| formula | symmetry | system | method | calculated widest gap near the Fermi level [eV] | calculated gap between filled and empty levels [eV] |
|---|---|---|---|---|---|
| monoclinic MgPb3S4 | #12 | neutral vacant Pb site (Va(Pb)) (site 3 of 3), 48-atom cell | HSE | 0.428 | 0.000 |